First-principles data

When In₆S₇ [P2₁/m, no. 11] is calculated with DEVSIM, from AMSET on HSE06's bands (remark: with a gap too narrow to bar tunnelling), the PMOS drive current is 610 μA/μm.